{"formula": "chromium nickel antimonide (CrNiSb2)", "sg": "P-3m1", "xc": "DFT (r2SCAN)", "Sb 5p electron count per atom (filled states)": 3.5, "mean energy of the filled antimony 5p states measured from the Fermi level [eV]": -3.69}
{"formula": "VCoP", "sg": "P21/m", "xc": "DFT (r2SCAN)", "V 3d electron count per atom (filled states)": 4.1, "mean energy of the filled vanadium 3d states measured from the Fermi level [eV]": -2.31, "Co 3d electron count per atom (filled states)": 7.9, "mean energy of the filled cobalt 3d states measured from the Fermi level [eV]": -2.46, "P 3p electron count per atom (filled states)": 3.8, "mean energy of the filled phosphorus 3p states measured from the Fermi level [eV]": -5.60}
{"formula": "zinc beryllium selenide (ZnBeSe2)", "sg": "P3m1", "xc": "r2SCAN shifted to the HSE06 gap", "lowest photon energy with direct absorption coefficient α_dir ≥ 1 μm⁻¹ [eV]": 3.42, "theoretical onset energy in excess of the band gap E_g [eV]": 0.06, "lowest photon energy with direct absorption coefficient α_dir ≥ 10 μm⁻¹ [eV]": 4.68, "direct absorption coefficient at 589 nm [per μm]": 0.00, "ideal PCE at 0.5 μm absorber thickness (direct transitions only) [%]": 1.5}
{"formula": "Cu2HgSiTe2Se2", "sg": "Fmm2", "xc": "r2SCAN+rVV10", "rigidity modulus [GPa]": 23.1, "Young's modulus E [GPa]": 61.4, "Poisson's ratio": 0.33, "density [g cm⁻³]": 6.42, "hydrostatic bulk modulus [GPa]": 61.0, "A^U": 0.91}
{"formula": "silver manganese iridium chloride (AgMnIrCl6)", "sg": "P-31c", "xc": "r2SCAN+U", "hull distance [meV per atom]": 15, "density [g cm⁻³]": 4.63, "energy of formation including the spin-orbit interaction [eV per atom]": -0.990}
{"formula": "Zr3TcHg2", "sg": "P4/mmm", "xc": "DFT (r2SCAN)", "density of states at the Fermi level [per eV per atom]": 0.68}
{"formula": "intermetallic ScCu2Al", "sg": "Fm-3m", "xc": "DFT (r2SCAN)", "average Bader volume of Sc [Å³]": 10.4, "average Bader volume of Cu [Å³]": 18.1, "average Bader volume of Al [Å³]": 11.9}
{"formula": "LaNiTeO6", "sg": "C2", "xc": "r2SCAN+U", "absolute value of the spin moment μ_S at the Ni site (SOC included) [μ_B]": 0.99, "net spin moment μ_S from a spin-orbit calculation [μB per formula unit]": 1.00}
{"formula": "Sr3FeGe2O9", "sg": "P-3m1", "xc": "hybrid DFT (HSE06)", "max abs(m) in Fe atomic spheres [μ_B]": 3.62}
{"formula": "zirconium palladium carbide (Zr4PdC2)", "sg": "Cmcm", "xc": "DFT (r2SCAN)", "Zr 4d electron count per atom (filled states)": 2.9, "mean energy of the filled zirconium 4d states measured from the Fermi level [eV]": -2.30, "Pd 4d electron count per atom (filled states)": 9.1, "mean energy of the filled palladium 4d states measured from the Fermi level [eV]": -3.93, "C 2p electron count per atom (filled states)": 3.3, "mean energy of the filled carbon 2p states measured from the Fermi level [eV]": -2.85}
{"formula": "intermetallic Ti4Mo3", "sg": "C2/m", "xc": "DFT (r2SCAN)", "rigidity modulus [GPa]": 49.5, "Young's modulus E [GPa]": 135, "Poisson's ratio": 0.36, "density [g cm⁻³]": 7.07, "hydrostatic bulk modulus [GPa]": 166, "A^U": 1.6}
{"formula": "Yb4YO(BO3)3", "sg": "Cm", "xc": "DFT (r2SCAN)", "principal component of the electric field gradient at the yttrium site [×10²¹ V/m²]": -8.48, "yttrium electric field gradient (EFG) asymmetry parameter": 0.23}